Simulation summary

Formula	Space group	Method	Result
C6H12N2O4	P21	r2SCAN+rVV10 shifted to the HSE06 gap	static refractive index n(0) 1.59; ε_inf 2.54; RI at 589 nm 1.61; long-wavelength refractive-index anisotropy 0.022; Δn at 589 nm 0.023; Abbe value 58
Cu₂Ge(PO₄)₂(OH)₂·4H₂O	P2₁/c, No. 14	r2SCAN shifted to the HSE06 gap	static refractive index n(0) 1.57; ε_inf 2.47; RI at 589 nm 1.58; long-wavelength refractive-index anisotropy 0.043; Δn at 589 nm 0.045; Abbe value 70
UPuCl6	R-3	r2SCAN+U shifted to the HSE06 gap	static refractive index n(0) 1.89; ε_inf 3.58; RI at 589 nm 1.53; long-wavelength refractive-index anisotropy 0.078; Δn at 589 nm 0.229; E_onset (direct absorption, α = 1/μm) 1.70 eV
C14H12BrF3O2	P21	r2SCAN+rVV10 shifted to the HSE06 gap	static refractive index n(0) 1.68; ε_inf 2.81; RI at 589 nm 1.71; long-wavelength refractive-index anisotropy 0.114; Δn at 589 nm 0.128; Abbe value 30
UTl₂Br₄F₂	C2/m, No. 12	r2SCAN+U shifted to the HSE06 gap	static refractive index n(0) 1.92; ε_inf 3.67; RI at 589 nm 1.96; long-wavelength refractive-index anisotropy 0.117; Δn at 589 nm 0.132; Abbe value 28
MnZn₄S₅	Cm, No. 8	r2SCAN shifted to the HSE06 gap	static refractive index n(0) 2.29; ε_inf 5.22; RI at 589 nm 2.38; long-wavelength refractive-index anisotropy 0.017; Δn at 589 nm 0.023; Abbe value 18
WMg₂AgO₆	P2₁/c, No. 14	r2SCAN shifted to the HSE06 gap	static refractive index n(0) 2.57; ε_inf 6.63; long-wavelength refractive-index anisotropy 0.607; Δn at 589 nm 1.585; E_onset (direct absorption, α = 1/μm) 1.87 eV; calculated E_onset − Eg 0.13 eV
SnPtTe	P2₁3, No. 198	r2SCAN shifted to the HSE06 gap+SOC	static refractive index n(0) 5.18; ε_inf 26.9; RI at 589 nm 5.33; E_onset (direct absorption, α = 1/μm) 0.50 eV; calculated E_onset − Eg 0.23 eV; E_onset (direct absorption, α = 10/μm) 1.10 eV